DFT results

DFT-r2SCAN gives Bi3(Se2O5)(SeO3)3F in P21 a r2SCAN gap without the coupling of 4.02 eV.
r2SCAN+rVV10 shifted to the HSE06 gap predicts that NaTlBa2Br6 in R3 has a refractive index at 589 nm (across c) of 1.84 and a refractive index at 589 nm (along c) of 1.81.
r2SCAN + SOC predicts that Na2Y2ZrSe6 in C2/m has a valence split off energy of 0.42 eV, a valence spin splitting of 0.00 meV, a valence spin splitting coefficient α of 0.00 eV Å, a conduction spin splitting of 0.00 meV and a conduction spin splitting coefficient α of 0.00 eV Å.
DFT-r2SCAN gives Sc2HfZn3 in P-3m1 a bulk modulus of 95 GPa.